α-cristobalite SiO2(101) with 4.9 single Si-OH groups per nm², reaction O-H* + SiMe3(NMe2) + MeNH2 → O-SiMe3* + HNMe2 + MeNH2 (first ligand exchange), surface cell area 1.63 nm²
functional: HSE06-D3(BJ)//r2SCAN+rVV10
remark: r2SCAN+rVV10 missed its lab check on barriers; a higher saddle may lie on the way; a lower path may exist
Ea from the adsorbed state: 1.20 eV
ETS relative to separated reactants: -0.63 eV
activation energy of the reverse reaction starting from the adsorbed products: 0.96 eV

the Σ3 (7 7 -11)/(-5 -5 13)[1-10] asymmetric tilt grain boundary in fcc Rh
functional: LAK + Landauer transport
remark: the same calculation in r2SCAN missed its lab check
RA product: 0.399 fΩ m²
average reflection probability R for electrons incident from the (7 7 -11) grain: 47.2 %
average reflection probability R for electrons incident from the (-5 -5 13) grain: 49.1 %
Landauer conductance divided by cross-sectional area: 1.207 ×10¹⁵ S/m²

free-standing (110) slab of monoclinic (P21/c) ZrO2 with 16 cation layers, pristine surface
functional: one-shot HSE06 on r2SCAN+rVV10 orbitals and geometries
remark: not checked against measurements; the k-mesh can miss a band edge
ionisation energy (mean of both faces): 6.79 eV
electron affinity averaged over both surfaces: 1.50 eV
theoretical VBM–CBM gap (counting any surface states): 5.29 eV

gas-phase ion-pair formation e⁻ + BMe(OiPr) → B(OiPr)⁺ + CH3⁻ + e⁻
functional: CCSD(T)//ωB97X-D3(BJ)
remark: not checked against measurements
thermochemical onset at 0 K: 10.87 eV

4H-SiC in P63mc, In on Si's site, 4H polytype, hexagonal (h) Si site, charge -1, no free-carrier scattering, 1e20 defects/cm³, averaged over directions
functional: PBEsol (partly with r2SCAN force constants) + T-matrix and Boltzmann transport
remark: the same calculation in r2SCAN missed its lab check on dopants that give free carriers; the defect's scattering is probably a little low; from a small supercell, whose images affect the defect strongly
reduction in lattice thermal conductivity at room temperature: 63 %
excess thermal resistivity at room temperature: 4.0 m K/kW

A15 Nb3Pt in Pm-3n, r2SCAN structure
functional: r2SCAN + spin-orbit coupling + Boltzmann transport with a constant relaxation time
remark: the same calculation in r2SCAN missed its lab check on Hall coefficients for a constant mean free path; the lattice has imaginary phonons at 295 K in one or more functionals; the mean Hall coefficient's sign depends on the scattering that is assumed
low-field ordinary Hall constant at 295 K (positive if hole-like): 6.41 ×10⁻¹⁰ m³/C

a-InGaZnO4 (low density, 5.53 g/cc), Zn atom (neighbours O at 1.88, 2.01, 2.02 and 2.06 Å; nearest metal Ga at 2.81 Å), quenched sample no. 4, free of defects
functional: r2SCAN ΔSCF
remark: not checked against measurements; a learned potential made the glass
Zn 2p BE shift vs. mean Zn BE of the defect-free film: -0.01 eV

SrZrO3 in its perovskite form, coherent (111) film at -2% biaxial strain, one P21/c domain, pseudocubic axes a, b, c from shortest to longest, 0 K, strain held constant
functional: DFT-PBEsol
remark: not checked against measurements
relative permittivity normal to the film between −1 and +1 MV/cm: 36.2
out-of-plane polarization change ΔP⊥ under an applied field of 1 MV/cm: 3.12 μC cm⁻²
energy-storage density W at 1 MV/cm normal to the film: 1.56 J/cm³

Sb5 supported on H-capped Si(111), with a single H atom per top-layer Si atom
functional: r2SCAN+rVV10
remark: this method missed its lab check; reactions weren't searched for, so a lower one may exist
energy difference E(surface bonds broken) − E(lowest intact form): -0.11 eV

hexagonal GaN, migration of the Ca interstitial, path: the lowest for long-range travel within one plane, charge +2
functional: DFT (r2SCAN)
remark: not checked against measurements
minimum eigenvalue of ΔPij = Pij(saddle) − ⟨Pij(ground state)⟩, averaged over orientations, P being the elastic dipole tensor (positive for expansion): -6.8 eV
middle eigenvalue of ΔP = P_saddle − ⟨P_ground state⟩, with ⟨ ⟩ the average over orientations (positive for lattice expansion): -6.6 eV
largest eigenvalue of ΔPij = Pij(saddle) − ⟨Pij(ground state)⟩ averaged over orientations (positive for lattice expansion): 19.6 eV

Si nitride Si-N bond cleavage by F⁻ (Si(OH)3-NHSiH3 cluster, water as solvent), microsolvated by 3 extra waters, 1 mol/L etchant, associative route
functional: ωB97M-V/SMD//B3LYP-D4
remark: this method missed its lab check; ωB97M-V's Si-N barriers are far below those from measured etch rates
contribution of the gas-phase electronic energy to Δ‡G at T = 25 °C: -80.2 kJ mol⁻¹
solvation contribution to the Gibbs free energy of activation (implicit solvent, 25 °C): 67.2 kJ mol⁻¹
zero-point component ΔE_ZPE of the Gibbs activation energy at 25 °C: 11.1 kJ mol⁻¹
thermal enthalpy part of the Gibbs energy barrier at 25 °C: -9.2 kJ mol⁻¹
−TΔS contribution to ΔG‡ at 25 °C: 75.8 kJ mol⁻¹

amorphous 1:1:2 indium-gallium-zinc oxide, O atom (bonded to 1 In and 3 Zn; 3.66 Å from the defect) at an O vacancy holding two H (charge +2; as one H on metal and a hydroxyl; the missing O was bonded to 3 In and 1 Zn; nearest metals Zn at 1.9 Å, In at 2.0 Å, In at 2.3 Å, In at 2.9 Å and Zn at 3.7 Å)
functional: HSE06 on r2SCAN geometries
remark: such values missed their lab check; a learned potential made the glass
¹⁷O quadrupolar coupling constant C_Q: 1.94 MHz

Hf2Si in I4/mcm, #140, 0.2 at.% Hf-rich
functional: RPBE + transition-state theory with r2SCAN vibrations
remark: the same calculation in r2SCAN missed its lab check on diffusion in compounds; a lower path may exist
local Arrhenius slope −kB ∂ln D/∂(1/T) at 300 °C for net-transport, non-tracer D of Hf within the basal plane: 5.44 eV
log10 of the mass-transport (not tracer) diffusion coefficient of Hf in cm²/s at 100 °C in the basal plane: -75.6
log10 of the mass-transport (not tracer) diffusion coefficient of Hf in cm²/s at 300 °C in the basal plane: -49.9
log10 of the mass-transport (not tracer) diffusion coefficient of Hf in cm²/s at 400 °C in the basal plane: -42.8

Pt on Mo's site in free-standing monolayer 2H-MoTe2
functional: hybrid DFT (HSE06)
remark: the defect holds the carrier little better than the perfect sheet does; such values missed their lab check
charge-state transition level (-/2-) referenced to the VBM: 1.61 eV
charge-state transition level (-/2-) under the CBM: -0.04 eV
Fermi-level position of the -1/-2 charge-state transition, with the vacuum level as zero: -3.60 eV

transition state of the gas-phase abstraction Ti(N(CH3)2)4 + H → Ti(CH3NCH2)(N(CH3)2)3 + H2, S = 1/2 pathway
functional: ωB97X-D3(BJ)
length of the breaking C–H bond: 1.25 Å
Mayer bond order (MBO) of the C–H bond being broken: 0.64
H–H distance of the bond being formed: 1.09 Å
Mayer BO (H-H, forming): 0.31

zinc-blende Si0.5Ge0.5 in F-43m, #216, Si-site Cd, ordered-alloy cell, N↑ − N↓ equivalent to 2 μB with defect charge 0 and 1 μB with defect charge -1
functional: DD-r2SCAN
remark: the spin is unsure; such values missed their lab check
reorganization energy in charge state 0, from the optimized geometry of charge state -1: 0.06 eV
Huang–Rhys factor in charge state 0, starting from the geometry of charge state -1: 4.4
effective phonon energy ħΩ in charge state 0, along the 0/-1 configuration coordinate: 13 meV
reorganization energy in charge state -1, from the optimized geometry of charge state 0: 0.09 eV
Huang–Rhys factor in charge state -1, starting from the geometry of charge state 0: 4.7
effective phonon energy ħΩ in charge state -1, along the 0/-1 configuration coordinate: 18 meV

isolated neutral Fe–Co atom pair, ΔE = E_pair − ΣE_atom, lowest electronic state identified
functional: scalar-relativistic LDA
remark: not checked against measurements
V(r = 1.2 Å): 15.33 eV
V(r = 1.3 Å): 7.241 eV
V(r = 1.4 Å): 2.277 eV
V(r = 1.5 Å): -0.846 eV
V(r = 1.6 Å): -2.744 eV
V(r = 1.8 Å): -4.207 eV

TaN in P-6m2, #187, Ta-site Cu
functional: PBEsol on r2SCAN geometries
remark: not checked against measurements
defect formation energy of dissolved Cu, chemical potentials fixed by bulk Cu and bulk Ta: 4.01 eV

gaseous WFCl, name: chlorofluorotungsten
functional: r2SCAN-D4//ωB97X-D3(BJ)
remark: the singlet is spin-contaminated, so the true gap is probably about twice this; a ground state's spin is unsure
S–T gap E_singlet − E_triplet (without ZPVE): -0.13 eV

monoclinic HfO2 in P21/c, Ru on Hf's site, charge -3, spin 1/2, about C1 symmetry, nucleus: O with 3 Hf at 2.05 to 2.15 Å, 3.11 Å from the atom with the most spin
functional: DD-PBE0 on HSE06 geometries
remark: this charge is never the stable one
isotropic hyperfine parameter a for ¹⁷O: -9.79 MHz
uniaxial hyperfine constant b of the oxygen-17 nucleus (A∥ = a + 2b): -2.77 MHz
¹⁷O quadrupolar coupling constant CQ: -0.74 MHz
Voronoi atomic spin population ρ: 0.023 electrons

reaction Co(tmeda)Cl2(g) + H2(g) → Co(s) + tmeda(g) + 2 HCl(g), tmeda: tetramethylethylenediamine
functional: optB88-vdW//rev-vdW-DF2
remark: this method missed its lab check, putting depositions too far uphill
reaction energy without zero-point or thermal corrections: 0.89 eV
Gibbs free energy of reaction at 200 °C and 1 bar partial pressure of each gas: 0.10 eV
Gibbs free energy of reaction at 300 °C and 1 bar partial pressure of each gas: -0.04 eV
Gibbs free energy of reaction at 400 °C and 1 bar partial pressure of each gas: -0.18 eV

the aqueous cleavage of the Si-O bond of SiF2-O in the ring SiF2O(SiH2O)3 (a cluster model of SiO2) by HF with H3O⁺, 3 further explicit waters, etchant at 1 mol/L, its parts already together, associative path
functional: ωB97M-V/SMD//B3LYP-D4
remark: this method missed its lab check
Eel(reactant complex) − Eel(separated reactants): -26.9 kJ mol⁻¹
Eel(TS1) − Eel(separated reactants) for Si–F bond formation with H transfer: -24.3 kJ mol⁻¹
relative electronic energy of the first intermediate (adduct, separated reactants = 0): -57.6 kJ mol⁻¹
relative electronic energy of TS2 (H transfer, separated reactants as zero): -22.1 kJ mol⁻¹
INT2 (adduct) electronic energy relative to infinitely separated reactants: -23.8 kJ mol⁻¹
electronic energy of INT3 (adduct) relative to the separated reactants: -32.4 kJ mol⁻¹

β-Si3N4, Si-site As, net spin moment: 1 μB for charge 0, 0 μB for charge -1, metastable defect configuration for charge -1
functional: DD-r2SCAN
remark: one charge is never the lowest (negative U); one vibration describes it poorly; such barriers missed their lab check, and real ones can be far lower
electron capture barrier Eb (classical, CCD, initial charge state q = 0): 1.60 eV
Marcus barrier for electron capture in charge state 0: 0.36 eV
Marcus-theory energy barrier to hole capture, initial charge -1: 1.24 eV

fluorinated β-Ga2O3(010), with 11.6 F per nm², ligand transfer F* + BCl3 → Cl* + BFCl2, which hands Cl to a top Ga atom (originally bonded to 3 F and 2 O; already with 1 Cl in place of as many F), 1.37 nm² cell
functional: r2SCAN+rVV10
remark: the ligand ends on another atom; the surface is metastable, as it has a lower form
difference in zero-point vibrational energy between the separated products and the separated reactants: 0.02 eV